Computed values

Calculations on zinc-blende SnC with LDA yield a mixing energy relative to C and Sn in the Fd-3m structure of 762.6 meV atom⁻¹. Calculations on Sn7C (space group P-43m) with HSE06 (remark: doubtful: it includes the strain energy of another functional's geometry) yield a mixing energy relative to C and Sn in the Fd-3m structure of 448.0 meV atom⁻¹.